First-principles data

compound  space group  method  energy separation of the spin-split valence bands [meV]  valence-band linear Rashba/Dresselhaus spin-splitting coefficient [eV Å]  spin-orbit-induced spin splitting in the conduction band [meV]  spin-splitting coefficient α for conduction electrons [eV Å]
NH₄PH₂Se₂  Cmme, no. 67  r2SCAN with spin–orbit coupling  0.00  0.00  0.00  0.00
C₁₃H₁₇N₃OS  P1̄, no. 2  r2SCAN with spin–orbit coupling  0.00  0.00  0.00  0.00
diopside-type CaMgGe₂O₆  -  r2SCAN with spin–orbit coupling  0.00  0.00  0.00  0.00
C₁₂H₈N₂O₄Se  C2/c, no. 15  r2SCAN with spin–orbit coupling  0.00  0.00  0.00  0.00
rosickyite (sulphur)  -  r2SCAN with spin–orbit coupling  0.00  0.00  0.00  0.00
BaSrCaBr₆  P3̄1c, no. 163  r2SCAN with spin–orbit coupling  0.00  0.00  0.00  0.00
yttrium(III) selenite  P1̄, no. 2  r2SCAN with spin–orbit coupling  0.00  0.00  0.00  0.00
strontium orthoplumbate  Pbam, no. 55  r2SCAN with spin–orbit coupling  0.00  0.00  0.00  0.00